{"formula": "In8PAs3Sb4", "sg": "R3m", "case": "neutral P interstitial, 48-atom cell", "xc": "DFT (PBEsol)", "remark": "doubtful: the moment doesn't fit the electron count, so bands are partly filled on this k-mesh", "net spin magnetisation per cell [μB]": 0.560, "highest spin magnetic moment among all atomic sites [μB]": 0.138}
{"formula": "tetragonal CuSrF4", "sg": "I4/mcm, tetragonal", "case": "v(F)^0 defect, 24-atom cell", "xc": "r2SCAN meta-GGA", "remark": "doubtful", "net spin magnetisation per cell [μB]": 3}